r2SCAN meta-GGA predicts that Mg₁₁Ba₂Tl₂Sb₂F₃₄ in P-1 (temperature: 300) has a lattice thermal conductivity along the most conductive direction at room temperature (r2SCAN) of 1.43 W/m·K, an isotopically pure average lattice thermal conductivity at room temperature (r2SCAN, BTE) of 1.32 W/m·K, a proportion of heat-carrying phonon scattering due to four-phonon interactions in an r2SCAN BTE calculation at room temperature of 13.6 %, a phonon mean-free-path at a normalised accumulated thermal conductivity of 0.5 at room temperature (Peierls–Boltzmann equation, r²SCAN) of 14.7 nm, a lattice thermal conductivity κ_a at room temperature from r2SCAN BTE calculations of 1.34 W/m·K and a κ_ph(300 K) parallel to b from the Peierls–Boltzmann equation at the r²SCAN level of 1.35 W/m·K.
r2SCAN meta-GGA predicts that Al₂PbO₄ in P2₁ (temperature: 300) has a lattice thermal conductivity along the most conductive direction at room temperature (r2SCAN) of 2.37 W/m·K, an isotopically pure average lattice thermal conductivity at room temperature (r2SCAN, BTE) of 2.20 W/m·K, a proportion of heat-carrying phonon scattering due to four-phonon interactions in an r2SCAN BTE calculation at room temperature of 11.2 %, a phonon mean-free-path at a normalised accumulated thermal conductivity of 0.5 at room temperature (Peierls–Boltzmann equation, r²SCAN) of 20.3 nm, a lattice thermal conductivity κ_a at room temperature from r2SCAN BTE calculations of 2.22 W/m·K and a κ_ph(300 K) parallel to b from the Peierls–Boltzmann equation at the r²SCAN level of 2.07 W/m·K.
r2SCAN meta-GGA predicts that Ba7Cd2Zn4Hf4O21 in I-4m2 (temperature: 300) has a lattice thermal conductivity along the most conductive direction at room temperature (r2SCAN) of 1.50 W/m·K, an isotopically pure average lattice thermal conductivity at room temperature (r2SCAN, BTE) of 1.47 W/m·K, a proportion of heat-carrying phonon scattering due to four-phonon interactions in an r2SCAN BTE calculation at room temperature of 9.5 %, a phonon mean-free-path at a normalised accumulated thermal conductivity of 0.5 at room temperature (Peierls–Boltzmann equation, r²SCAN) of 46.8 nm, a lattice thermal conductivity κ_a at room temperature from r2SCAN BTE calculations of 1.50 W/m·K and a κ_ph(300 K) parallel to b from the Peierls–Boltzmann equation at the r²SCAN level of 1.50 W/m·K.
r2SCAN meta-GGA gives Al₂Au₂Sr₃O₅ in I2₁3 (temperature: 300) a lattice thermal conductivity along the most conductive direction at room temperature (r2SCAN) of 0.79 W/m·K, an isotopically pure average lattice thermal conductivity at room temperature (r2SCAN, BTE) of 0.79 W/m·K, a proportion of heat-carrying phonon scattering due to four-phonon interactions in an r2SCAN BTE calculation at room temperature of 15.0 %, a phonon mean-free-path at a normalised accumulated thermal conductivity of 0.5 at room temperature (Peierls–Boltzmann equation, r²SCAN) of 1.4 nm, a lattice thermal conductivity κ_a at room temperature from r2SCAN BTE calculations of 0.79 W/m·K and a κ_ph(300 K) parallel to b from the Peierls–Boltzmann equation at the r²SCAN level of 0.79 W/m·K.